{"compound": "rhombohedral Sc4PtNi2Au(11-20)", "space_group": "#166", "system": "6.8 Å film", "method": "r²SCAN+rVV10", "theoretical band gap E_g [eV]": 0.00}
{"compound": "monoclinic In4Al3P5Sb2", "space_group": "#8", "system": "neutral missing In atom (v_In) (site 3 of 4), 42-atom cell, from the pure elements", "method": "AM05", "remark": "doubtful: it includes the strain energy of another functional's geometry", "ΔE_f [eV]": 2.20}